Computed values

When MoVP [P-62m] (at the lattice parameters of NbVP) is calculated with HSE06, the density of states within about 0.2 eV of the Fermi energy is 0.564 states/eV per atom.
When CoCu2Sn2 [P3m1] (pressure: 16 GPa) is calculated with r2SCAN, the density of states within about 0.2 eV of the Fermi energy is 0.355 states/eV per atom.
We ran PBEsol on HfNb2VN4 [P3m1] and found that its density of states within about 0.2 eV of the Fermi energy is 0.249 states/eV per atom, its Hill shear modulus is 184.4 GPa, its Hill-averaged Young's modulus is 463.6 GPa, its elastic stiffness c11 is 580.3 GPa, its elastic stiffness c12 is 186.6 GPa and its elastic stiffness c13 is 169.8 GPa.
We ran PBEsol on AgCu2AsTe4 [I-42m] (biaxially strained by -1.6% in the (001) plane) and found that its density of states within about 0.2 eV of the Fermi energy is 0.325 states/eV per atom, its elastic strain energy is 2.497 meV per atom and its avg. in-plane stress (+ = tension) is -0.929 GPa.
We ran vdW-DF-C09 on ScZr3Ge2 [P-4m2] and found that its density of states within about 0.2 eV of the Fermi energy is 0.815 states/eV per atom.
When Ni5SbTe2 [I4/mmm] is calculated with LDA, the density of states within about 0.2 eV of the Fermi energy is 0.773 states/eV per atom.
When YRuPO [P4/nmm] is calculated with HSE06, the density of states within about 0.2 eV of the Fermi energy is 0.216 states/eV per atom.
We ran HISS on Ga3Al2N3As2 [R3m] and found that its density of states within about 0.2 eV of the Fermi energy is 0.061 states/eV per atom.
When V6Sn2O [P-3m1] is calculated with r2SCAN+rVV10, the density of states within about 0.2 eV of the Fermi energy is 0.592 states/eV per atom.
When Pt2AgAu5 [I4/mmm] ([110] axis strained by -3%, remaining dimensions unchanged) is calculated with TM, the density of states within about 0.2 eV of the Fermi energy is 0.407 states/eV per atom, the elastic strain energy is 10.43 meV per atom and the σ (uniaxial, tension positive) is -6.980 GPa.
We ran r2SCAN+SOC on Mo2Ge [P4/nmm] (at the lattice parameters of Ti2Ge) and found that its density of states within about 0.2 eV of the Fermi energy is 0.744 states/eV per atom.
When MgGa4 [I4/m] is calculated with LDA, the density of states within about 0.2 eV of the Fermi energy is 0.414 states/eV per atom.
When Pb3CGe2 [I-4m2] is calculated with HSE06, the density of states within about 0.2 eV of the Fermi energy is 0.206 states/eV per atom, the Hill shear modulus is 26.86 GPa, the Hill-averaged Young's modulus is 68.96 GPa, the elastic stiffness c11 is 90.48 GPa, the elastic stiffness c12 is 30.77 GPa and the elastic stiffness c13 is 39.66 GPa.
We ran LDA on Ca2Cu2NAs [P-6m2] and found that its density of states within about 0.2 eV of the Fermi energy is 0.134 states/eV per atom.
When ordered ZrCuGe0.5Si0.5As [P-4m2] is calculated with r2SCAN, the density of states within about 0.2 eV of the Fermi energy is 0.157 states/eV per atom.
When Ti2Bi [I4/mmm] is calculated with r2SCAN+rVV10, the density of states within about 0.2 eV of the Fermi energy is 1.045 states/eV per atom.
We ran PBEsol on HfRuRhGa [F-43m] (biaxially strained by +4.5% in the (001) plane) and found that its density of states within about 0.2 eV of the Fermi energy is 0.193 states/eV per atom, its mean Fermi velocity ⟨v_F⟩ is 3.796 10⁵ m/s, its elastic strain energy is 66.33 meV per atom and its avg. in-plane stress (+ = tension) is 15.02 GPa.
We ran HISS on HfTiAl2 [P4/mmm] and found that its density of states within about 0.2 eV of the Fermi energy is 0.431 states/eV per atom and its mean Fermi velocity ⟨v_F⟩ is 5.909 10⁵ m/s.
We ran r2SCAN on Sn5Ge2Si3 [R3m] (at 1 GPa) and found that its density of states within about 0.2 eV of the Fermi energy is 0.122 states/eV per atom.
When VW2 [P-3m1] is calculated with HSE06, the density of states within about 0.2 eV of the Fermi energy is 0.486 states/eV per atom and the mean Fermi velocity ⟨v_F⟩ is 6.113 10⁵ m/s.
We ran r2SCAN+rVV10 on Zr2SiN [R-3m] and found that its density of states within about 0.2 eV of the Fermi energy is 0.486 states/eV per atom and its mean Fermi velocity ⟨v_F⟩ is 5.568 10⁵ m/s.
We ran WC on BaIrGe [P4/nmm] (biaxially strained by +3% in the (001) plane) and found that its density of states within about 0.2 eV of the Fermi energy is 0.627 states/eV per atom.
We ran HSE06 on SrCu2In5 [C2/m] and found that its density of states within about 0.2 eV of the Fermi energy is 0.267 states/eV per atom.
We ran LDA on AgRh4Ti5 [P4/mmm] and found that its density of states within about 0.2 eV of the Fermi energy is 1.212 states/eV per atom.
We ran LDA on ordered Hf0.5Zr1.5Pd [P4mm] (pressure: 8 GPa) and found that its density of states within about 0.2 eV of the Fermi energy is 0.621 states/eV per atom.
We ran PBEsol on Au3CuAg2 [C2/m] (-1.5% uniaxial strain along [010]) and found that its density of states within about 0.2 eV of the Fermi energy is 0.252 states/eV per atom, its elastic strain energy is 0.371 meV per atom and its σ (uniaxial, tension positive) is -0.493 GPa.
When HfNi4Ga [Cmmm] is calculated with PBEsol, the density of states within about 0.2 eV of the Fermi energy is 0.647 states/eV per atom, the Hill shear modulus is 90.09 GPa, the Hill-averaged Young's modulus is 234.3 GPa, the isotropically averaged Drude plasma energy is 4.664 eV, the directionally averaged resistivity–mean free path product is 9.667 10⁻¹⁶ Ω m² and the ν_VRH is 0.300.
We ran PBEsol on D022 VAl3 (+0.8% uniaxial strain parallel to [100]) and found that its density of states within about 0.2 eV of the Fermi energy is 0.252 states/eV per atom, its mean Fermi velocity ⟨v_F⟩ is 1.991 10⁵ m/s, its elastic strain energy is 0.555 meV per atom and its σ (uniaxial, tension positive) is 1.528 GPa.
We ran LAK on Mg6AlSn [P4/mmm] and found that its density of states within about 0.2 eV of the Fermi energy is 0.398 states/eV per atom.
We ran SCAN+rVV10 on Au3AsSe4 [P-43m] (on the lattice of Ag3AsSe4) and found that its density of states within about 0.2 eV of the Fermi energy is 0.538 states/eV per atom.
When Mn2Co3Al [Cmmm] (+0.75% biaxial strain in the (100) plane) is calculated with HSE06, the density of states within about 0.2 eV of the Fermi energy is 0.433 states/eV per atom, the electron spin polarization in an energy window around E_F is -35.36 %, the highest spin magnetic moment among all atomic sites is 3.916 μB, the elastic strain energy is 1.208 meV per atom and the avg. in-plane stress (+ = tension) is 1.249 GPa.
When InAu2Sb [R-3m] is calculated with HSEsol, the density of states within about 0.2 eV of the Fermi energy is 0.376 states/eV per atom and the mean Fermi velocity ⟨v_F⟩ is 12.60 10⁵ m/s.